Computed values

r²SCAN+rVV10 run on Ta(110) on ThO2(111) (fluorite structure) (remark: this method failed a lab check: a work of adhesion's change between two substrates) finished: work of separation W_sep = 1.57 J/m2, adhesion work (no more than twice the surface energy of the metal) = 1.57 J/m2, contact angle θ = 117 degrees